Simulation summary

Formula & Space group & Method & Result & experimental value \\
\hline
CrVO$_4$ (chromium orthovanadate) & I4$_1$md & r2SCAN+U & magnetic moment 0.50 μB/atom & - \\
Tl2Ni2BrCl5 & P4/mmm & r2SCAN+rVV10 & volume 22.5 Å³/atom & - \\
MnRuO$_4$ & I4$_1$/a & r2SCAN+U & magnetic moment 0.00 μB/atom & - \\
paramelaconite (Cu$_4$O$_3$) & - & r2SCAN+rVV10 & density 6.13 g/cm³; energy above competing phases 25 meV/atom; cohesive energy 4.24 eV/atom & density = 6.04 g/cm³ (paramelaconite, tetragonal) \\
Th$_3$Pt$_3$As$_4$ & P3m1 & r2SCAN+rVV10 & volume 22.7 Å³/atom & - \\
K₂IrCl₆ & Fm3̄m & r2SCAN+rVV10 & formation energy -1.48 eV/atom & formation enthalpy = -286 kcal/mol, or -1.38 eV/atom (single crystal) \\
Sn$_2$OF$_2$ & C2/m & r2SCAN+rVV10 & density 5.37 g/cm³; energy above competing phases 12 meV/atom; cohesive energy 4.35 eV/atom & density = 5.11 g/cm³ (single crystal, measured density) \\
zinc-blende scandium monophosphide & - & r²SCAN & density 2.43 g/cm³; cohesive energy 4.86 eV/atom & ScP (Fm-3m): cohesive energy = 1062 kJ/mol (heats of formation); ScP (NaCl type, Fm-3m): density = 3.365 g/cm³ (powder, x-ray density) \\
SbNH$_3$Cl$_7$ & P1 & r2SCAN+D4 & calculated least direct gap 2.62 eV & - \\
U$_2$O$_2$Cl$_5$ & Cmcm & r²SCAN & formation energy -2.59 eV/atom & U2O2Cl5 (phase not stated): formation enthalpy = -2197.4 kJ/mol (single crystal, 298.15 K, solution calorimetry) \\
LiVSiO4 & Imma & r2SCAN+U & calculated band gap 1.41 eV & - \\
AgAlAsCl7 & P63mc & r²SCAN & magnetic moment 0.00 μB/atom & - \\